{"compound": "rhombohedral TiScN₂", "space_group": "R3̄m", "method": "r²SCAN, for the best-conducting or the mean polarisation", "energy ħω_pl of the lowest plasma resonance (highest-conductivity or mean polarisation) [eV]": 1.98}
{"compound": "tetragonal Ir₂KGe₂", "space_group": "I4/mmm", "system": "wavelength: 633, thickness: 10", "method": "r²SCAN, for the best-conducting or the mean polarisation", "remark": "above a zero of ε1 at 1.38 eV that is too damped to count", "energy ħω_pl of the lowest plasma resonance (highest-conductivity or mean polarisation) [eV]": 13.80}
{"compound": "hexagonal Pt₂CaNaP₂", "space_group": "P6̄m2", "system": "wavelength: 633, thickness: 10", "method": "PBEsol, for the best-conducting or the mean polarisation", "energy ħω_pl of the lowest plasma resonance (highest-conductivity or mean polarisation) [eV]": 15.85}
{"compound": "rhombohedral Hg₃B₂F₇", "space_group": "R3̄m", "method": "r²SCAN+rVV10, for the best-conducting or the mean polarisation", "energy ħω_pl of the lowest plasma resonance (highest-conductivity or mean polarisation) [eV]": 2.48}